The silicon–oxygen complex (Si_In–O_i) in bixbyite In2O3 (charge +2, spin 1/2, on the In site with 6 O at a mean 2.19 Å, about C1 symmetry, nucleus: In with 6 O at 2.11 to 2.21 Å, 4.47 Å from the atom with the most spin) was studied in DD-PBE0 on HSE06 geometries (remark: the isotropic part lacks core polarization), where its isotropic ¹¹⁵In hyperfine coupling a equals -18.8 MHz and its axial ¹¹⁵In hyperfine coupling b (A∥ = a + 2b) equals 1.58 MHz.

Si on Ga's site next to Zn on Ga's site in InGaZnO4 [P2/m] (Ga and Zn ordered in rows, charge +1, spin 1/2, about C1 symmetry, nucleus: In with 6 O at 2.16 to 2.23 Å, 4.63 Å from the atom with the most spin) was studied in r2SCAN on HSE06 geometries (remark: the isotropic part lacks core polarization), where its isotropic ¹¹⁵In hyperfine coupling a equals -28.7 MHz and its axial ¹¹⁵In hyperfine coupling b (A∥ = a + 2b) equals 0.53 MHz.